First-principles data

wurtzite aluminium nitride (P63mc, no. 186), Zn_Al–Hf_Al complex, charge -1, spin 1/2, about Cs symmetry, nucleus: Al with 4 N at 1.87 to 1.91 Å, 3.26 Å from the atom with the most spin
functional: PBEsol on HSE06 geometries
²⁷Al nuclear quadrupole coupling constant (NQCC): 3.17 MHz
Voronoi spin population of the atom: 0.013 electrons

corundum (aluminium oxide), Ge_Al–Ca_Al complex, charge -1, spin 1/2, about C3 symmetry, nucleus: Al with 6 O at 1.82 to 1.99 Å, 2.83 Å from the atom with the most spin, mean of 3 alike
functional: DD-PBE0 on HSE06 geometries
remark: this charge is never the stable one
²⁷Al nuclear quadrupole coupling constant (NQCC): 3.63 MHz
Voronoi spin population of the atom: -0.001 electrons